{"compound": "F-terminated amorphous HfO₂ (6.7 F nm⁻²)", "system": "surface Hf atom (bonded to 5 O and F, and to Cl of the adsorbate; 3.4 Å below the adsorbate-free surface's top heavy atom) beside intact adsorbed AlCl3, coverage 0.84 per nm²", "method": "HSE06 ΔSCF on r2SCAN+rVV10 geometries", "remark": "its lab check passed, but had no case like this; one small patch, and a learned potential made the glass; the surface is metastable, as it has a lower form; less sure for a transition metal in a compound", "binding energy offset of the hafnium 4f7/2 photoemission peak from the substrate's own peak [eV]": 0.63}